DFT results

a-Al2O3 (7.2 OH/nm²), H2O adsorbed on a full inhibitor layer of butylphosphonic acid (bound by BuPO3H2 + OH* → PC4H10O3* + H2O; 5.4 per nm²), cell footprint 1.11 nm²
functional: ωB97M-V//r²SCAN+rVV10
remark: r2SCAN+rVV10 missed its lab check on layers' densities and losses; one patch of a glass that a learned potential made; the reference surface relaxed to a lower form; the slab has a lower form
energy of molecular adsorption, with negative values meaning bound: -0.43 eV

wurtzite CoO(0001) with 5.7 bridging OH per nm² (a model of cobalt's native oxide), reaction MoO2Cl2 → MoO2Cl* + Cl* at a full inhibitor layer of 3-hexyne (bound by hexyne + H* → C6H11*; 2.8 per nm²), less one molecule per cell,, 1.40 nm² cell
functional: r²SCAN+rVV10
remark: not checked against measurements; a lower path may exist; a surface atom is drawn up, over an unknown barrier; the reference layer relaxed to a lower form; the top may be a constrained point on the way into the layer
saddle-point energy relative to the isolated reactants: -0.12 eV
ΔETS = ETS(with inhibitor) − ETS(without inhibitor), best site on each surface: 2.35 eV